Calculated properties

compound & space group & functional & remark & result \\
\hline
KRbCdZn2Se4 & Cm & TASK & doubtful & harmonic average of the effective mass of holes over crystal directions 0.859 m₀ \\
tetragonal Ba$_{2}$MgS$_{2}$Cl$_{2}$ & I4/mmm, #139 & r²SCAN & - & harmonic average of the effective mass of holes over crystal directions 0.804 m₀ \\
orthorhombic IrAlS & Pmn2$_{1}$, #31 & r²SCAN & - & harmonic average of the effective mass of holes over crystal directions 0.482 m₀ \\
orthorhombic SnHg$_{2}$Cd$_{2}$S$_{5}$ & Imm2, #44 & r2SCAN-L & - & harmonic average of the effective mass of holes over crystal directions 2.979 m₀ \\
rhombohedral RbInO$_{2}$ & R-3m, #166 & mTASK & doubtful & harmonic average of the effective mass of holes over crystal directions 1.441 m₀ \\
tetragonal Li$_{2}$AgPSe$_{4}$ & I-42m, #121 & EV93 & - & harmonic average of the effective mass of holes over crystal directions 1.073 m₀ \\
Na3ScO3 & Pm-3m & OFR2 & doubtful & harmonic average of the effective mass of holes over crystal directions 3.470 m₀ \\
triclinic AgCuCdGeSe$_{3}$S & P1, #1 & HSE06 & - & harmonic average of the effective mass of holes over crystal directions 0.290 m₀; alloy formation enthalpy from the I-4 parent compounds AgCuCdGeSe$_{4}$ and AgCuCdGeS$_{4}$ 2.618 meV/atom \\